First-principles data

Formula & Space group & Case & Method & Result \\
\hline
Ti2ZrN3 & No. 164 & biaxially strained by +3% in the (10-10) plane & PET-OMat-S (machine-learned potential) & energy relative to the unstrained cell 26.31 meV/atom; mean in-plane stress, positive in tension 13.16 GPa \\
Fe2Ni4GeSi & P4/mmm & +2% biaxial strain in the (001) plane, other dimensions held & PET-OMat-S (machine-learned potential) & energy relative to the unstrained cell 9.733 meV/atom; mean in-plane stress, positive in tension 6.483 GPa \\
AuNaCs2Cl6 & No. 139 & biaxially strained by +1.2% in the (110) plane & MACE-MPA-0+D3(BJ) (machine-learned potential) & energy relative to the unstrained cell 1.067 meV/atom; mean in-plane stress, positive in tension 0.449 GPa \\
ScYN2 & No. 123 & uniaxial ε_[110] = +2%, ε⊥ = 0 & SevenNet-0 (machine-learned potential) & energy relative to the unstrained cell 4.973 meV/atom; uniaxial stress, positive in tension 5.803 GPa \\
HgCd2Te3 & No. 21 & biaxially strained by +3% in the (001) plane & PBE & energy relative to the unstrained cell 6.513 meV/atom; mean in-plane stress, positive in tension 0.987 GPa \\
Cd8S7Se & P3m1 & +4.5% uniaxial strain along [1-100] & Stillinger-Weber (force field) & energy relative to the unstrained cell 15.39 meV/atom; uniaxial stress, positive in tension 4.330 GPa \\
AlGa2As3 & No. 156 & -1% [11-20] uniaxial strain & PBEsol & energy relative to the unstrained cell 0.801 meV/atom; uniaxial stress, positive in tension -1.111 GPa \\
HfTi3O8 & C2/m & +3% biaxial strain in the (100) plane & GFN1-xTB (tight binding) & energy relative to the unstrained cell 13.02 meV/atom; mean in-plane stress, positive in tension 7.063 GPa \\